First-principles data

fluorinated m-ZrO2(-111), F areal density 18.0 × 10¹⁴ cm⁻², reaction ZrBr2* + 2 F* → Zr vacancy + ZrF2Br2(g) at a top Zr atom (originally bonded to 6 F; already out on the surface, 6.4 Å from its lattice site), in a rebuilt form of the surface, 1.33 nm² cell | ωB97M-V//r2SCAN+rVV10 (remark: not checked against measurements; the surface has many rebuilt forms, and lower ones may exist; the surface is metastable, as it has a lower form) | energy to desorb the etch product: 2.65 eV